Computed values

Task: estimate the HISS result for GaSbNP (P3m1).
Answer: modulus of rigidity (Hill average) 32.82 GPa, polycrystalline Young's modulus (Hill) 85.64 GPa, elastic tensor component C11 144.1 GPa, elastic tensor component C12 73.53 GPa, elastic tensor component C13 30.34 GPa and elastic tensor component C33 116.0 GPa

Q: What does MACE-MPA-0 (machine-learned potential) give for YInSc2Al2N6 (Cm)?
A: The modulus of rigidity (Hill average) is 105.0 GPa, the polycrystalline Young's modulus (Hill) is 263.7 GPa, the highest zone-center phonon frequency of the computed cell is 612.4 cm-1, the E_mix (ref. YScAlN3 and InScAlN3, both C2/m) is 2.625 meV atom⁻¹, the VRH Poisson's ratio is 0.255 and the vL (polycrystal) is 7.787 km/s.

Q: What does SevenNet-l3i5 (machine-learned potential) give for Co4Ti3Fe (Im-3m, cubic)?
A: The modulus of rigidity (Hill average) is 32.70 GPa, the polycrystalline Young's modulus (Hill) is 92.17 GPa, the elastic tensor component C11 is 192.4 GPa, the elastic tensor component C12 is 157.6 GPa, the elastic tensor component C44 is 49.83 GPa and the VRH Poisson's ratio is 0.409.

Q: What does PET-OMat-S (machine-learned potential) give for LaCd2SnGe (I4mm)?
A: The modulus of rigidity (Hill average) is 14.41 GPa, the polycrystalline Young's modulus (Hill) is 39.85 GPa, the elastic tensor component C11 is 90.63 GPa, the elastic tensor component C12 is 40.32 GPa, the elastic tensor component C13 is 42.66 GPa and the elastic tensor component C33 is 79.70 GPa.

Task: estimate the PET-MAD-S 1.6 (machine-learned potential) result for K3Bi3TeS2Se3 (Cm).
Answer: modulus of rigidity (Hill average) 19.63 GPa, polycrystalline Young's modulus (Hill) 49.26 GPa, highest zone-center phonon frequency of the computed cell 208.4 cm-1, E_mix (ref. KBiSSe and KBiTeSe, both R3m) 14.18 meV atom⁻¹, VRH Poisson's ratio 0.255 and vL (polycrystal) 3.353 km/s

Task: estimate the PET-MAD-S 1.6 (machine-learned potential) result for PdAuCuSn2 (P3m1, trigonal).
Answer: modulus of rigidity (Hill average) 18.92 GPa, polycrystalline Young's modulus (Hill) 53.21 GPa, elastic tensor component C11 122.6 GPa, elastic tensor component C12 89.33 GPa, elastic tensor component C13 63.78 GPa and elastic tensor component C33 173.8 GPa

Q: What does rVV10 give for Ge3SeS5 (R3, rhombohedral)?
A: The modulus of rigidity (Hill average) is 21.89 GPa, the polycrystalline Young's modulus (Hill) is 55.62 GPa, the elastic tensor component C11 is 131.8 GPa, the elastic tensor component C12 is 39.67 GPa and the elastic tensor component C13 is 16.50 GPa.

Task: estimate the DFT-PBEsol result for PbF2 (Fm-3m, cubic).
Answer: modulus of rigidity (Hill average) 24.08 GPa, polycrystalline Young's modulus (Hill) 65.45 GPa, elastic tensor component C11 113.1 GPa, elastic tensor component C12 59.61 GPa, elastic tensor component C44 22.44 GPa and highest zone-center phonon frequency of the computed cell 327.0 cm-1
Measurements on PbF2 (Fm-3m) find a shear modulus of 22.43 GPa (fluorite, single crystal, 298 K, Hill average of single-crystal constants, resonance), a Young's modulus of 60.6 GPa (β), a C11 of 88.8 GPa (fluorite, single crystal), a C12 of 47.2 GPa (fluorite, single crystal) and a C44 of 24.54 GPa (fluorite, single crystal).

Q: What does rVV10 give for I8BrCl3 (P1)?
A: The modulus of rigidity (Hill average) is 4.72 GPa, the polycrystalline Young's modulus (Hill) is 12.47 GPa, the highest zone-center phonon frequency of the computed cell is 286.1 cm-1, the E_mix (ref. I2Br and I2Cl, both P1) is 3.994 meV atom⁻¹ and the VRH Poisson's ratio is 0.320.

Task: estimate the SevenNet-0 (machine-learned potential) result for Ba2Ca2As2O (I4/mmm, tetragonal).
Answer: modulus of rigidity (Hill average) 21.24 GPa, polycrystalline Young's modulus (Hill) 54.19 GPa, elastic tensor component C11 76.22 GPa, elastic tensor component C12 36.10 GPa, elastic tensor component C13 22.56 GPa and elastic tensor component C33 55.92 GPa

Q: What does MACE-MPA-0 (machine-learned potential) give for Pd3CuZn2 (P4/mmm, tetragonal) (remark: doubtful: the cell is unstable against strain in DFT)?
A: The modulus of rigidity (Hill average) is 35.34 GPa, the polycrystalline Young's modulus (Hill) is 97.65 GPa, the elastic tensor component C11 is 149.2 GPa, the elastic tensor component C12 is 130.2 GPa, the elastic tensor component C13 is 132.4 GPa and the elastic tensor component C33 is 147.9 GPa.

Task: estimate the rVV10 result for BaPbI (R-3m, rhombohedral).
Answer: modulus of rigidity (Hill average) 8.33 GPa, polycrystalline Young's modulus (Hill) 21.97 GPa, elastic tensor component C11 35.44 GPa, elastic tensor component C12 19.53 GPa, elastic tensor component C13 15.48 GPa and elastic tensor component C33 20.50 GPa

Task: estimate the MACE-MPA-0 (machine-learned potential) result for PtPd2Al (I4/mcm).
Answer: modulus of rigidity (Hill average) 53.23 GPa, polycrystalline Young's modulus (Hill) 144.0 GPa, elastic tensor component C11 254.0 GPa, elastic tensor component C12 85.74 GPa, elastic tensor component C13 138.7 GPa and elastic tensor component C33 240.9 GPa

Q: What does PET-OMat-S (machine-learned potential) give for K2CdGeSe4 (I-42m, tetragonal)?
A: The modulus of rigidity (Hill average) is 10.03 GPa, the polycrystalline Young's modulus (Hill) is 25.82 GPa, the elastic tensor component C11 is 33.12 GPa, the elastic tensor component C12 is 13.09 GPa, the elastic tensor component C13 is 7.47 GPa and the elastic tensor component C33 is 64.45 GPa.

Q: What does PET-MAD-S 1.6 (machine-learned potential) give for Zr2Cu2GeSiAs2 (P-4m2, tetragonal)?
A: The modulus of rigidity (Hill average) is 65.98 GPa, the polycrystalline Young's modulus (Hill) is 164.4 GPa, the elastic tensor component C11 is 202.2 GPa, the elastic tensor component C12 is 72.64 GPa, the elastic tensor component C13 is 64.86 GPa and the elastic tensor component C33 is 167.1 GPa.

Task: estimate the PET-OMat-S (machine-learned potential) result for CsMgAuTe2 (Cmme, orthorhombic).
Answer: modulus of rigidity (Hill average) 5.91 GPa, polycrystalline Young's modulus (Hill) 15.50 GPa, VRH Poisson's ratio 0.310, vL (polycrystal) 1.999 km/s, transverse sound velocity vt of the polycrystalline aggregate 1.048 km/s and Debye characteristic temperature from elastic data 104.2 K

Q: What does SevenNet-l3i5 (machine-learned potential) give for SrCa2As2 (P-3m1, trigonal)?
A: The modulus of rigidity (Hill average) is 17.89 GPa, the polycrystalline Young's modulus (Hill) is 46.21 GPa, the elastic tensor component C11 is 62.83 GPa, the elastic tensor component C12 is 33.23 GPa, the elastic tensor component C13 is 26.04 GPa and the elastic tensor component C33 is 44.12 GPa.

Q: What does PET-OMat-S (machine-learned potential) give for RhAu2Zn4 (I4/mmm, tetragonal)?
A: The modulus of rigidity (Hill average) is 45.21 GPa, the polycrystalline Young's modulus (Hill) is 119.8 GPa, the elastic tensor component C11 is 183.8 GPa, the elastic tensor component C12 is 60.66 GPa, the elastic tensor component C13 is 95.05 GPa and the elastic tensor component C33 is 157.3 GPa.

Q: What does vdW-DF2 give for GaAl3N2P2 (P3m1, trigonal)?
A: The modulus of rigidity (Hill average) is 58.24 GPa, the polycrystalline Young's modulus (Hill) is 145.3 GPa, the elastic tensor component C11 is 167.9 GPa, the elastic tensor component C12 is 57.37 GPa, the elastic tensor component C13 is 48.23 GPa and the elastic tensor component C33 is 223.3 GPa.

Task: estimate the PET-OMat-S (machine-learned potential) result for YIr2GeP (I4mm).
Answer: modulus of rigidity (Hill average) 72.92 GPa, polycrystalline Young's modulus (Hill) 189.5 GPa, elastic tensor component C11 268.2 GPa, elastic tensor component C12 117.9 GPa, elastic tensor component C13 98.64 GPa and elastic tensor component C33 250.8 GPa

Task: estimate the PET-OMAD-S (machine-learned potential) result for WVSiGe3 (Cm, monoclinic).
Answer: modulus of rigidity (Hill average) 129.8 GPa, polycrystalline Young's modulus (Hill) 310.6 GPa, VRH Poisson's ratio 0.196, vL (polycrystal) 6.046 km/s, transverse sound velocity vt of the polycrystalline aggregate 3.716 km/s and Debye characteristic temperature from elastic data 504.8 K

Task: estimate the PET-MAD-S 1.6 (machine-learned potential) result for Y2Rh4AlGa3 (Amm2, orthorhombic).
Answer: modulus of rigidity (Hill average) 48.53 GPa, polycrystalline Young's modulus (Hill) 129.1 GPa, highest zone-center phonon frequency of the computed cell 363.7 cm-1, E_mix (ref. YRh2Ga2 and YRh2Al2, both I4/mmm) -4.550 meV atom⁻¹, VRH Poisson's ratio 0.330 and vL (polycrystal) 4.953 km/s

Task: estimate the DFT-HSE06 result for Ru4NiPd3P4 (P-43m, cubic).
Answer: modulus of rigidity (Hill average) 97.40 GPa, polycrystalline Young's modulus (Hill) 257.6 GPa, highest zone-center phonon frequency of the computed cell 427.4 cm-1, E_mix (ref. RuPdP and RuNiP, both F-43m) 13.01 meV atom⁻¹, VRH Poisson's ratio 0.323 and vL (polycrystal) 6.374 km/s

Q: What does MACE-MPA-0 (machine-learned potential) give for Mo2TaVC4 (R-3m, rhombohedral)?
A: The modulus of rigidity (Hill average) is 163.5 GPa, the polycrystalline Young's modulus (Hill) is 421.1 GPa, the elastic tensor component C11 is 534.6 GPa, the elastic tensor component C12 is 222.7 GPa, the elastic tensor component C13 is 240.9 GPa and the elastic tensor component C33 is 501.4 GPa.

Q: What does PET-OMat-S (machine-learned potential) give for Na3AuSe2 (R-3c, rhombohedral)?
A: The modulus of rigidity (Hill average) is 11.37 GPa, the polycrystalline Young's modulus (Hill) is 29.33 GPa, the elastic tensor component C11 is 34.20 GPa, the elastic tensor component C12 is 14.68 GPa, the elastic tensor component C13 is 13.38 GPa and the elastic tensor component C33 is 64.63 GPa.

Q: What does PET-OMat-S (machine-learned potential) give for Cu2HfSTe2 (C2/m, monoclinic)?
A: The modulus of rigidity (Hill average) is 22.64 GPa, the polycrystalline Young's modulus (Hill) is 58.10 GPa, the VRH Poisson's ratio is 0.283, the vL (polycrystal) is 3.269 km/s, the transverse sound velocity vt of the polycrystalline aggregate is 1.798 km/s and the Debye characteristic temperature from elastic data is 208.5 K.

Q: What does MACE-MPA-0 (machine-learned potential) give for FeNi5 (P-62m, hexagonal)?
A: The modulus of rigidity (Hill average) is 86.95 GPa, the polycrystalline Young's modulus (Hill) is 227.7 GPa, the elastic tensor component C11 is 328.5 GPa, the elastic tensor component C12 is 157.6 GPa, the elastic tensor component C13 is 111.4 GPa and the elastic tensor component C33 is 375.6 GPa.

Task: estimate the PET-MAD-S 1.6 (machine-learned potential) result for Sc2HfN2 (R-3m).
Answer: modulus of rigidity (Hill average) 77.34 GPa, polycrystalline Young's modulus (Hill) 194.0 GPa, elastic tensor component C11 310.7 GPa, elastic tensor component C12 67.72 GPa, elastic tensor component C13 42.73 GPa and elastic tensor component C33 264.0 GPa

Task: estimate the DFT-PBEsol result for Sn8Si7C (R3m, rhombohedral).
Answer: modulus of rigidity (Hill average) 34.01 GPa, polycrystalline Young's modulus (Hill) 86.37 GPa, elastic tensor component C11 108.7 GPa, elastic tensor component C12 38.94 GPa, elastic tensor component C13 34.78 GPa and elastic tensor component C33 129.2 GPa

Q: What does DFT-PBEsol give for M-type LuTaO4?
A: The modulus of rigidity (Hill average) is 79.13 GPa, the polycrystalline Young's modulus (Hill) is 205.9 GPa, the VRH Poisson's ratio is 0.301, the vL (polycrystal) is 5.306 km/s and the transverse sound velocity vt of the polycrystalline aggregate is 2.829 km/s.

Task: estimate the MACE-MPA-0 (machine-learned potential) result for Eu4MgSe2Te3 (R3m, rhombohedral).
Answer: modulus of rigidity (Hill average) 20.90 GPa, polycrystalline Young's modulus (Hill) 53.68 GPa, elastic tensor component C11 62.55 GPa, elastic tensor component C12 30.30 GPa, elastic tensor component C13 29.13 GPa and elastic tensor component C33 71.27 GPa

Q: What does PET-OMat-S (machine-learned potential) give for Rh2CuSn (P4/mmm, tetragonal)?
A: The modulus of rigidity (Hill average) is 48.84 GPa, the polycrystalline Young's modulus (Hill) is 133.7 GPa, the elastic tensor component C11 is 258.6 GPa, the elastic tensor component C12 is 80.55 GPa, the elastic tensor component C13 is 166.0 GPa and the elastic tensor component C33 is 188.0 GPa.